Calculated properties

r2SCAN+rVV10 run on Ba,Nb co-doped antipolar orthorhombic Pbca HfO₂ with 6.25% Ba and 12.5% Nb on the cation sites, zero stress, one Hf₂₆Nb₄Ba₂O₆₄ special quasirandom structure (SQS) finished: effective coordination of Nb atoms = 6.2, mean Nb bond length = 2.034 angstrom, effective coordination of Hf atoms = 6.7, mean Hf bond length = 2.137 angstrom, effective coordination of Ba atoms = 6.9, mean Ba bond length = 2.507 angstrom
r2SCAN+rVV10 run on (Mg, Nb) co-doped monoclinic Hf₀.₅Zr₀.₅O₂ (P21/c) with 6.25% Mg and 12.5% Nb on the cation sites, zero stress, one Hf₁₃Zr₁₃Nb₄Mg₂O₆₄ special quasirandom structure (SQS) finished: effective coordination of Nb atoms = 6.1, mean Nb bond length = 2.028 angstrom, effective coordination of Hf atoms = 6.7, mean Hf bond length = 2.124 angstrom, effective coordination of Zr atoms = 6.7, mean Zr bond length = 2.134 angstrom